Q: What does r2SCAN meta-GGA give for monoclinic Tm(SO4)(OH) (P21/c) (at 300 kelvin)?
A: The phonon thermal conductivity is 1.8 W m⁻¹ K⁻¹, the lattice thermal conductivity without isotope scattering is 1.9 W m⁻¹ K⁻¹, the lattice thermal conductivity at a grain size of 100 nm is 1.5 W m⁻¹ K⁻¹, the thermal diffusivity of the lattice is 0.76 mm²/s, the ρc_v is 2.42 MJ/(m³ K) and the anharmonic phonon linewidth as a percentage of phonon frequency (weighted by heat capacity) is 2.5.

Q: What does r2SCAN meta-GGA give for orthorhombic YCoB2 (Pnma) (at 300 kelvin)?
A: The frequency ω at which the normalized cumulative κ_L of 100 nm grains reaches 50% is 120 cm^-1 and the frequency ω at which the normalized cumulative κ_L of 100 nm grains reaches 90% is 180 cm^-1.

Q: What does r²SCAN + SOC give for electrons in As2Te2Se (R-3m) (remark: The undoped crystal's own electrons and holes change the coefficient by 10 μV/K or more up to 10¹⁸ per cm³ at 600 K and up to 10¹⁹ at 900 K, and the second set's often at heavier doping and lower temperature too. Those values hang on the gap, and on giving electrons and holes the same relaxation time. r2SCAN usually makes a gap too narrow. HSE06 gives these bands a gap of 0.62 eV)?
A: The absolute Seebeck coefficient S(T = 900 K) at doping level N = 1e+18 cm⁻³ is -100 uV/K, the absolute Seebeck coefficient S(T = 900 K) at doping level N = 1e+19 cm⁻³ is -276 uV/K, the absolute Seebeck coefficient S(T = 900 K) at doping level N = 1e+20 cm⁻³ is -244 uV/K and the absolute Seebeck coefficient S(T = 900 K) at doping level N = 1e+21 cm⁻³ is -140 uV/K.

Q: What does r2SCAN meta-GGA give for orthorhombic LaTiAsO2 (Cmcm)?
A: The average volume per atom is 15.9 Å³ per atom.